Formula	Symmetry	Method	Harmonic mean of the directional hole effective masses [m₀]	Median energy of optical transitions [eV]
Bi3ScO6 (bismuth scandium oxide)	#148	DFT (r2SCAN)	1.258	6.211